First-principles data

crystal, symmetry, system, theory, remark, result
cluster of 6 Ta atoms on the bare RuAl(110) surface, -, "lowest-energy structure found, unreacted with the surface", RPBE, the same calculation in r2SCAN+rVV10 missed its lab check, "per-atom dissociation energy of the supported cluster into isolated adatoms 0.02 eV; detachment energy of one atom to an isolated adatom 0.13 eV; E_f/atom, referenced to the bulk metal 0.73 eV; per-atom atomisation energy of the adsorbed cluster into gas-phase atoms, leaving the clean slab 6.74 eV; fragmentation energy into adsorbed clusters of 4 and 2 atoms 0.90 eV; fragmentation energy into adsorbed clusters of 3 and 3 atoms 0.75 eV"
H-terminated Si0.5Ge0.5(100)-(2×1) (one H per dimer atom) after addition of 3.3 HCl per nm², -, "recoil ejection of GeHSiCl3 from the surface, single-trajectory result for a 9.963 eV outward normal recoil of the whole GeHSiCl3 group, 1 Ge-Ge and 1 Ge-Si bonds to the surface, Ge 3.46 Å below the highest atom, 1.22 nm² cell at 0 K", r2SCAN molecular dynamics, -, PE gain (t = 178.99 fs) 6.53 eV
"P-3m1 hexagonal La2O3 (0001) film, free-standing, 6 cation layers", -, "indexed on a 3.9 × 3.9 × 6.1 Å cell, 2×2 cell, bare, doped with 1 Si for La and 1 N for O per 53 Å² cell, dopants in the middle layers", LDA on r2SCAN+rVV10 geometries, not checked against measurements, solution energy (taking up α-cristobalite and NH3 and giving off hexagonal La2O3 and H2O) 3.444 eV per Si; magnitude of the doping-induced change in the vacuum-level step 0.27 eV
quartz (SiO2), P3221, "C(O)–Cu(i) center, total magnetic moment 2 μB for q = +1 and 1 μB for q = 0", r2SCAN, the spin is unsure; one vibration describes it poorly; such values missed their lab check, "Huang–Rhys factor in charge state +1, starting from the geometry of charge state 0 48; effective phonon energy ħΩ in charge state +1, along the +1/0 configuration coordinate 16 meV; Huang–Rhys factor in charge state 0, starting from the geometry of charge state +1 82; effective phonon energy ħΩ in charge state 0, along the +1/0 configuration coordinate 13 meV; full width at half maximum of the emission band at 0 K for electron capture at charge +1 0.53 eV; emission FWHM at 0 K for hole capture in charge state 0 0.49 eV"
Si3Ge (space group P-4m2) in which Sb replaces 0.521% of the Si atoms (1.9×10²⁰ cm⁻³), -, "ordered alloy, periodic neutral dopants, site beside 2 Si and 2 Ge, undoped r2SCAN lattice, site symmetry mm2, no SOC", LAK on r2SCAN geometries, "not checked against measurements; another form is close in energy, and other methods may prefer it", doping-induced valence band edge shift (aligned at the host cores) -0.009 eV; unfolded spectral weight of the valence band maximum 99 %; antimony character of the valence band edge 0.5 %; E_C(doped) − E_C(undoped) with the host cores aligned -0.023 eV; CBM spectral weight 100 %; fraction of the conduction band edge state on antimony 1.2 %
"Si(111) bearing one H per top Si atom, following adsorption of 2.6 HCl per nm²", -, in-plane supercell area: 1.15 nm2, HSE06//r2SCAN+rVV10, "a rebuilt layer, which a real surface needn't reach; r2SCAN+rVV10 missed its lab check on level shifts", valence band maximum of the slab's upper half relative to vacuum -5.60 eV; LUMO energy of the top half of the slab with respect to the vacuum level -3.78 eV
reaction 2 Ni(tmeda)Cl2(g) + 7 Al(C2H5)3(g) → Ni2Al3(s) + 4 Al(C2H5)2Cl(g) + 2 tmeda(g) + 13 C2H4(g) + 13/2 H2(g), -, tmeda: tetramethylethylenediamine, optB88-vdW//rev-vdW-DF2, "this method missed its lab check, putting depositions too far uphill", reaction energy (electronic) 5.15 eV; reaction Gibbs energy at 200 °C with all gaseous species at partial pressures of 1 bar -7.35 eV; reaction Gibbs energy at 300 °C with all gaseous species at partial pressures of 1 bar -9.54 eV; reaction Gibbs energy at 400 °C with all gaseous species at partial pressures of 1 bar -11.71 eV
"As–As bonded As dangling bond with two further Ga back-bonds, close to the Al2O3-on-As-terminated GaAs(001) interface", -, "1.2 Å into the GaAs from interface 1, the upper As-terminated (001) face of GaAs against Al2O3, total charge 0, reaction: among the atoms of As• + HCl, a step that breaks Cl-H and forms As-H", LC-ωPBE, one path at one site in one model; not checked against measurements, reaction energy (negative = exothermic) -2.17 eV
a single Pd adatom on Ni(100), -, -, transition-state theory on r2SCAN+rVV10 with RPBE's prefactor, this method missed its lab check on barriers, hopping rate per path in the easiest direction at 25 °C 0.23 s⁻¹; hopping rate per path in the easiest direction at 100 °C 98 s⁻¹; hopping rate per path in the easiest direction at 250 °C 97000 s⁻¹; hopping rate per path in the easiest direction at 400 °C 4.4e+06 s⁻¹
amorphous In-Ga-Zn oxide (In:Ga:Zn = 4:1:1), -, "H atom (neighbours In at 1.91 Å (which has 4 O), In at 2.05 Å (5 O); nearest O at 2.70 and 2.85 Å) at an O vacancy holding one H (charge 0; as H on metal; the missing O was bonded to 3 In; nearest metals In at 1.9 Å, In at 2.3 Å, In at 2.8 Å, In at 3.1 Å and Ga at 3.1 Å)", LAK on r2SCAN geometries, a learned potential made the glass; the structure isn't a minimum in HSE06; this form is never the stable one in HSE06, s-orbital spin population in the atom's PAW sphere 0.004 electrons
rhombohedral LaAlO3, R-3c, "Hf on Al's site next to interstitial H, in its lowest form at each charge", DD-r2SCAN, "rough, as the host's stress is far from linear; the supercell may bias an open shell's anisotropy; not checked against measurements", "rate of change of the formation energy with equibiaxial tensile strain in (001), charge +1, Fermi level at the top of the valence band -418 meV/%; strain derivative of the defect formation energy for uniaxial stress along [100] (tensile strain positive), charge state +1, E_F at the VBM, minimum over defect orientations -199 meV/%; upper limit over orientations of the formation energy vs. tensile strain slope, uniaxial stress along [100], charge +1, Fermi energy at the valence band edge -35 meV/%"
Ga-doped wurtzite CdS (P6₃mc) with Ga on 2.78% of the Cd sites (5.5×10²⁰ cm⁻³), -, "periodically repeated neutral impurity, at the pure host's r2SCAN+rVV10 lattice constants, SOC not included", LAK on r2SCAN geometries, not checked against measurements, doping-induced valence band edge shift (aligned at the host cores) -0.034 eV; unfolded spectral weight of the valence band maximum 93 %; gallium character of the valence band edge 0.1 %; E_C(doped) − E_C(undoped) with the host cores aligned -0.102 eV; CBM spectral weight 96 %; fraction of the conduction band edge state on gallium 4.1 %
ScN, Fm-3m, "under (001)[110] shear, all other stress components relaxed", HSE06 on r2SCAN geometries, past the first instability in r2SCAN; on a coarse k-mesh that may miss the band edges, band-gap energy at the highest point of the r2SCAN stress–strain curve 0.00 eV
Cl-terminated Ge(100)-(2×1) (one Cl per dimer atom), -, "O atom (in O4Ru; bonded to Ru, and to Ge of the surface; one of 2 alike) of reacted RuO4 (inserted into a surface bond), coverage 0.78 × 10¹⁴ cm⁻²", PBEsol ΔSCF on r2SCAN+rVV10 geometries, "not checked against measurements; other products may be lower; less sure, as electrons probably drifted into a level that the hole pulls down", "E_B(O 1s) − E_B(O 1s, O bonded to Ru in RuO4 gas) -3.30 eV"
amorphous In-Ga-Zn oxide (In:Ga:Zn = 1:3:2), -, "O atom (bonded to 1 In, 1 Ga and 1 Zn; 3.76 Å from the defect) at an O vacancy (charge +2; the missing O was bonded to 1 In, 2 Ga and 1 Zn; nearest metals In at 2.1 Å, Zn at 2.3 Å, Ga at 2.4 Å, Ga at 2.4 Å and In at 2.8 Å)", LAK on r2SCAN geometries, such values missed their lab check; a learned potential made the glass, ¹⁷O NMR quadrupolar coupling parameter C_Q 4.27 MHz
free-standing wurtzite (P6_3mc) ZnO(0001) slab with 7 cation layers, -, "2×2 cell, with 2 × (OH⁻ added on the positive face and H⁺ added on the negative face), doped with 1 In for Zn and 1 N for O per 36 Å² cell, dopants in the outermost cation layer at the polarization's positive face", r2SCAN+rVV10, not checked against measurements, solution energy (taking up bixbyite In2O3 and NH3 and giving off wurtzite ZnO and H2O) 1.302 eV per In